DFT results

* InGaZnO4 with an amorphous structure, O atom (neighbours Ga at 1.89 Å (which has 4 O), Zn at 2.00 Å (4 O), Zn at 2.12 Å (4 O), Zn at 2.13 Å (4 O); 2.41 Å from the defect) at an O vacancy (charge 0; the missing O was bonded to 1 In and 3 Zn; nearest metals In at 1.5 Å, Zn at 2.0 Å, Zn at 2.1 Å, Zn at 2.2 Å and Ga at 3.9 Å): HSE06 on r²SCAN geometries (remark: such values missed their lab check; a learned potential made the glass) quadrupole coupling C_Q of ¹⁷O 1.36 MHz, field-gradient asymmetry η 0.83